Computed values

Calculations on a surface Hf atom (bonded to 6 O, and to F of the adsorbate; 1.6 Å below the adsorbate-free surface's top heavy atom; one of 2 alike) beside intact adsorbed BF3 on monoclinic HfO₂(1̄11) hydroxylated to 2.3 bridged and 2.3 terminal OH groups/nm² (coverage 0.76 × 10¹⁴ cm⁻²) with r²SCAN ΔSCF on r²SCAN+rVV10 geometries (remark: its lab check passed, but had no case like this; less sure for a transition metal in a compound) yield a core-level Hf 4f7/2 binding-energy shift (relative to the substrate's own line) of 0.41 eV, an initial-state part of the Hf 4f7/2 shift (relative to the substrate's own line) of 0.23 eV and a final-state (screening) part of the Hf 4f7/2 shift (relative to the substrate's own line) of 0.18 eV. With PBEsol ΔSCF on r²SCAN+rVV10 geometries, we obtain for a Hf atom (in C6H20Hf2N3O3; bonded to 3 O, and to 2 O of the surface) of the adsorbed product of the step Hf-O-H* + Hf(NMe2)4 → Hf-O-Hf(NMe2)3* + HNMe2 (earlier: HfCl4 binds at O-H and loses Cl as HCl, then H2O replaces the grafted group's Cl with OH, releasing HCl (three times)) on (101) surface of α-cristobalite SiO₂ with a single-silanol density of 4.9 nm⁻² (coverage 0.61 × 10¹⁴ cm⁻²) (remark: not checked against measurements; the product may have lower forms; less sure, as electrons probably drifted into a level that the hole pulls down; less sure for a transition metal in a compound) a core-level Hf 4f7/2 binding-energy shift (relative to Hf bonded to 4 N in gaseous Hf(NMe2)4) of 2.14 eV. With RPBE ΔSCF on r²SCAN+rVV10 geometries, we obtain for a Hf atom (bonded to 4 N, and to Ni of the surface) of intact adsorbed Hf(NMe2)4 on clean (110) surface of NiAl (coverage 1.08 × 10¹⁴ cm⁻²) (remark: not checked against measurements; less sure for a transition metal in a compound) a core-level Hf 4f7/2 binding-energy shift (relative to Hf bonded to 4 N in gaseous Hf(NMe2)4, after adding the adsorbate-free surface's work function) of 0.04 eV. Calculations on a Hf atom (in C4H14HfN3; bonded to 3 N, and to 2 N of the surface) of the adsorbed product of the step N-Hf(NMe2)3* + NH3 → N-Hf(NH2)(NMe2)2* + HNMe2 (earlier: Hf(NMe2)4 binds at N-H and loses NMe2 as HNMe2) on β-Si₃N₄(0001) slab terminated by 6.0 NH₂ and 6.0 NH per square nanometer of surface (coverage 0.67 × 10¹⁴ cm⁻²) with r²SCAN ΔSCF on r²SCAN+rVV10 geometries (remark: not checked against measurements; the product may have lower forms; less sure for a transition metal in a compound) yield a core-level Hf 4f7/2 binding-energy shift (relative to Hf bonded to 4 N in gaseous Hf(NMe2)4) of -1.11 eV, an initial-state part of the Hf 4f7/2 shift (relative to Hf bonded to 4 N in gaseous Hf(NMe2)4) of -0.29 eV and a final-state (screening) part of the Hf 4f7/2 shift (relative to Hf bonded to 4 N in gaseous Hf(NMe2)4) of -0.82 eV. With RPBE ΔSCF on r²SCAN+rVV10 geometries, we obtain for a Hf atom (in C11H13Hf; bonded to H and 11 C, and to 2 Ru of the surface) of reacted HfCp2Me2 (split into C11H13Hf (on Ru) and CH3 (on Ru)) on bare Ru(0001) (coverage 0.99 per nm²) (remark: not checked against measurements; other products may be lower; less sure for a transition metal in a compound) a core-level Hf 4f7/2 binding-energy shift (relative to Hf bonded to 12 C in gaseous HfCp2Me2, after adding the adsorbate-free surface's work function) of -0.43 eV. Calculations on a Hf atom (bonded to 4 N, and to Mo of the surface) of intact adsorbed Hf(NMe2)4 on adsorbate-free Mo(110) (coverage 0.89 × 10¹⁴ cm⁻²) with RPBE ΔSCF on r²SCAN+rVV10 geometries (remark: not checked against measurements; less sure for a transition metal in a compound) yield a core-level Hf 4f7/2 binding-energy shift (relative to Hf bonded to 4 N in gaseous Hf(NMe2)4, after adding the adsorbate-free surface's work function) of -0.55 eV. Calculations on a Hf atom (bonded to 4 Br, and to W of the surface) of intact adsorbed HfBr4 on adsorbate-free W(110) (coverage 0.88 × 10¹⁴ cm⁻²) with r²SCAN ΔSCF on r²SCAN+rVV10 geometries (remark: not checked against measurements; at best metastable, as a reacted form is lower; less sure for a transition metal in a compound) yield a core-level Hf 4f7/2 binding-energy shift (relative to Hf bonded to 4 Br in gaseous HfBr4, after adding the adsorbate-free surface's work function) of -3.63 eV, an initial-state part of the Hf 4f7/2 shift (relative to Hf bonded to 4 Br in gaseous HfBr4, after adding the adsorbate-free surface's work function) of -0.78 eV and a final-state (screening) part of the Hf 4f7/2 shift (relative to Hf bonded to 4 Br in gaseous HfBr4, after adding the adsorbate-free surface's work function) of -2.85 eV. Calculations on a Hf atom (bonded to 4 I, and to 3 O of the surface) of intact adsorbed HfI4 on a-Al₂O₃ functionalized with OH at 7.2 groups/nm² (coverage 0.90 × 10¹⁴ cm⁻²) with HSE06 ΔSCF on r²SCAN+rVV10 geometries (remark: not checked against measurements; one small patch, and a learned potential made the glass; the surface is metastable, as it has a lower form; a bond of the surface opens; less sure for a transition metal in a compound) yield a core-level Hf 4f7/2 binding-energy shift (relative to Hf bonded to 4 I in gaseous HfI4) of -1.49 eV. Calculations on a Hf atom (in Cl3Hf; bonded to 3 Cl, and to 2 N and Ga of the surface) of the adsorbed product of the step HfCl4 → HfCl3* + Cl* on clean (101̄0) surface of GaN (coverage 1.01 × 10¹⁴ cm⁻²) with PBEsol ΔSCF on r²SCAN+rVV10 geometries (remark: not checked against measurements; the product may have lower forms; less sure, as electrons probably drifted into a level that the hole pulls down; less sure for a transition metal in a compound) yield a core-level Hf 4f7/2 binding-energy shift (relative to Hf bonded to 4 Cl in gaseous HfCl4) of -2.16 eV. Calculations on a Hf atom (in C6H18HfN3; bonded to 3 N, and to 2 O of the surface) of the adsorbed product of the step O-H* + Hf(NMe2)4 → O-Hf(NMe2)3* + HNMe2 on hydroxylated wz-ZnO(0001) (5.6 μ-OH nm⁻²) (coverage 0.92 × 10¹⁴ cm⁻²) with r²SCAN ΔSCF on r²SCAN+rVV10 geometries (remark: not checked against measurements; the slab has an unscreened polarization field; the product may have lower forms; less sure for a transition metal in a compound) yield a core-level Hf 4f7/2 binding-energy shift (relative to Hf bonded to 4 N in gaseous Hf(NMe2)4) of -1.66 eV, an initial-state part of the Hf 4f7/2 shift (relative to Hf bonded to 4 N in gaseous Hf(NMe2)4) of -0.85 eV and a final-state (screening) part of the Hf 4f7/2 shift (relative to Hf bonded to 4 N in gaseous Hf(NMe2)4) of -0.81 eV.